First-principles data

With r²SCAN, we obtain for Mg₄GeSiO₈ [P3m1, #156] (in the Mg₄SnSiO₈ lattice) a mean nearest-neighbour (NN) spacing of 1.825 Å and an average of the 4 shortest interatomic distances from the Ge site of 1.778 Å. Calculations on Ta2Ti2GeSi [P4mm] with HSE yield a cell volume per atom of 15.8 Å³/atom. Calculations on Rh₄TiAl₃ [P4/mmm, #123] (in the Mg₃TiRh₄ lattice) with r²SCAN yield an electronic density of states near the Fermi level (within about 0.2 eV) of 0.559 states/eV per atom. Calculations on FeMnNb₄Ta₄ [Cmmm, #65] with PET-OMat-S (machine-learned potential) yield an E_f of -0.06 eV per atom. With GGA-PBEsol, we obtain for LiC₂O₂ [C2/m, #12] ((010) biaxial strain, ε = +1%) a cell volume per atom of 11.2 Å³/atom. With GGA-PBEsol, we obtain for MgSr₅S₆ [C2/m, #12] (+2.4% [010] uniaxial strain) a min. optical phonon freq. at Γ (imag. as negative) of 90.22 1/cm. Calculations on Pt₃Ti₅ [P4̄m2, #115] with HSE yield a min. optical phonon freq. at Γ (imag. as negative) of 101.8 1/cm. With HSE, we obtain for InWO₄ [P2₁/c, #14] (-2.4% [100] uniaxial strain) a calculated band gap of 0.00 eV. With GGA-PBEsol, we obtain for In₂BPSb₂ [I4̄m2, #119] an E_f of 0.21 eV per atom. Calculations on rhombohedral FeLaO₃ [R3̄c, #167] with WC yield a magnetic moment per atom of 0.71 μB/atom. Measurements on FeLaO3 (orthorhombic perovskite, Pnma) find a saturation moment per atom of 0.0088 μB (single crystal, in a saturating field, weak ferromagnetic moment of canted antiferromagnet, bulk). Calculations on GaCu₂LuS₄ [I4̄, #82] with GGA-PBEsol yield an electron effective mass m* of 0.25 m_0. Calculations on SnAuSr [P4/nmm, #129] with HSE yield a min. optical phonon freq. at Γ (imag. as negative) of 26.48 1/cm. Calculations on SnHgMg₂ [Fm3̄m, #225] with GGA-PBEsol yield a calculated band gap of 0.00 eV. With GFN1-xTB (tight binding), we obtain for Pd7Cd [Fm-3m] (+1.2% uniaxial strain along [110]) a min. optical phonon freq. at Γ (imag. as negative) of 64.75 1/cm. With PET-OMAD-S (machine-learned potential), we obtain for Mg₂Au₂Sr₃P₄ [P3̄m1, #164] a G_H of 39.66 GPa, a Hill Young's modulus E_H of 97.92 GPa, a C11 of 129.4 GPa, a C12 of 42.55 GPa, a C13 of 32.99 GPa and a C33 of 88.82 GPa. Calculations on CaBaS₂ [P6₃/mmc, #194] with r2SCAN+D3(BJ)-ATM yield a cell volume per atom of 27.1 Å³/atom. Calculations on La3SnO [Pm-3m] (+1.6% biaxial strain in the (001) plane) with GGA-PBEsol yield an electronic density of states near the Fermi level (within about 0.2 eV) of 1.002 states/eV per atom, an elastic strain energy of 5.997 meV atom⁻¹ and an avg. in-plane stress (+ = tension) of 2.292 GPa. With r²SCAN, we obtain for RhCa₃C₄ [C2/m, #12] an electronic density of states near the Fermi level (within about 0.2 eV) of 0.205 states/eV per atom. With r²SCAN, we obtain for La4Lu2O9 [P3m1] a calculated band gap of 4.11 eV. With RPA@r2SCAN, we obtain for VWO2 [R-3m] (remark: doubtful: it includes the strain energy of another functional's geometry) an E_f of -1.54 eV per atom. Calculations on RePbF₆ [R3̄, #148] with r²SCAN (remark: doubtful: it relaxed to a cell whose proportions differ from the given one's by over 8%) yield an electron effective mass m* of 2.50 m_0. With PBEsol+SOC, we obtain for InLuY₂O [P4/mmm, #123] (pressurized to 15 GPa) an electronic density of states near the Fermi level (within about 0.2 eV) of 0.479 states/eV per atom. With r²SCAN, we obtain for AlGa3Se4 [C2] a cell volume per atom of 24.1 Å³/atom. Calculations on GaHg₂Y₃ [P4/mmm, #123] with r2SCAN+D3(BJ) yield a calculated band gap of 0.00 eV. With r²SCAN, we obtain for Ga₂InN₃ [P3m1, #156] ((0001) biaxial strain, ε = +2.4%) a lattice parameter a of 3.378 Å, a lattice constant c of 8.053 Å, a ρ of 6.183 g/cm³, a mean nearest-neighbour (NN) spacing of 1.984 Å, a shortest Ga–X distance (X in the first shell) of 1.927 Å and a longest Ga–neighbour distance in the first coordination sphere of 2.038 Å. Calculations on RhIr₃Ti₂Ta₂ [Fmmm, #69] (in the Ta₂Mn₂Ir₃Rh lattice) with r²SCAN yield an electronic density of states near the Fermi level (within about 0.2 eV) of 0.866 states/eV per atom. Calculations on Ti3Se2S4 [C2/m] with r2SCAN+D3(BJ) yield a shortest Se–X distance (X in the first shell) of 2.534 Å and a longest Se–neighbour distance in the first coordination sphere of 2.549 Å. With r²SCAN, we obtain for Zn₃CdSe₃Te [R3m, #160] an E_f of -0.73 eV per atom. With r²SCAN, we obtain for NaAsTe2 [R3m] an E_f of -0.40 eV per atom. Calculations on NbTi₂GeSi₅ [C2, #5] with PET-MAD-S 1.6 (machine-learned potential) yield a cell volume per atom of 14.4 Å³/atom. With GGA-PBEsol, we obtain for Fe₃Cd₂Si [R3̄m, #166] ((0001) biaxial strain, ε = +1.6%) a cell volume per atom of 14.0 Å³/atom. With GGA-PBEsol, we obtain for TlNaS [P3m1, #156] an electron effective mass m* of 0.22 m_0.